Simulation summary

At the PBEsol level, a (100)-oriented tetragonal TaCo2Al5 surface [I4/mmm] (5.8 Å film) shows a calculated band gap Eg of 0.0 eV.
According to r2SCAN, a (11-20)-oriented trigonal CsInVCl6 surface [P312] (6.5 Å film) (remark: not the ground state) has a CBM depth below vacuum of 3.7 eV.
At the HSE06 level, a (001)-oriented triclinic Pt4Cu5Ge surface [P-1] (11.5 Å film) shows a WF of 4.9 eV.
At the r2SCAN level, a (101)-oriented tetragonal NbPt3Al2 surface [P4/mmm] (10.9 Å film) shows a WF of 4.5 eV.